Calculated properties

We ran transition-state theory on optB88-vdW//r2SCAN+rVV10 on the reaction C2H5S* → C2H5* + S* at a full inhibitor layer of diethyl sulfide (bound by Et2S → C2H5S* + C2H5*; 2.5 per nm²) on clean Ru(0001) (slab cell with a surface area of 1.57 nm²) (remark: r2SCAN+rVV10 missed its lab check on layers' densities and losses; with estimated vibrations) and found that its Arrhenius activation energy E_a,f of the forward step, T = 250 °C is 0.48 eV, its log10 of the forward rate coefficient in s⁻¹ at 250 °C is 8.7 and its lg(r_f / s⁻¹) per site, reverse reaction excluded, T = 250 °C is 8.7.